MACE-MPA-0 (machine-learned potential) run on In₅Al₂P₂As₅ [R3m] finished: elastic constant C44 = 21.44 GPa, polycrystalline Poisson's ratio ν (Hill average) = 0.321, empirically predicted hardness HV = 3.756 GPa, longitudinal sound speed in the polycrystalline material = 4.478 km s⁻¹, transverse elastic wave velocity in the polycrystal = 2.301 km s⁻¹, Debye temperature derived from elastic moduli = 256.1 K
LDA run on InSbSTe2 [R3m] (remark: doubtful: the cell is unstable against strain in DFT) finished: elastic constant C44 = 6.78 GPa, polycrystalline Poisson's ratio ν (Hill average) = 0.395
AM05 run on Pd [Fm-3m] finished: elastic constant C44 = 82.00 GPa, polycrystalline Poisson's ratio ν (Hill average) = 0.374, longitudinal sound speed in the polycrystalline material = 4.804 km s⁻¹, transverse elastic wave velocity in the polycrystal = 2.158 km s⁻¹, Debye temperature derived from elastic moduli = 296.7 K; vs experiment: C44 71.73 GPa (cubic, single crystal, 300 K), Poisson's ratio 0.393 (polycrystal, 291 K, cast), longitudinal speed of sound 4.64 km/s (cubic, 0 K), transverse speed of sound 1900 m/s (fcc), Debye temperature 271 K (calorimetric, limit T to 0 K)
GGA-PBE run on Sc₂YN₃ [P3̄m1] (remark: doubtful) finished: elastic constant C44 = 133.0 GPa, polycrystalline Poisson's ratio ν (Hill average) = 0.200, longitudinal sound speed in the polycrystalline material = 8.631 km s⁻¹, transverse elastic wave velocity in the polycrystal = 5.284 km s⁻¹, Debye temperature derived from elastic moduli = 746.7 K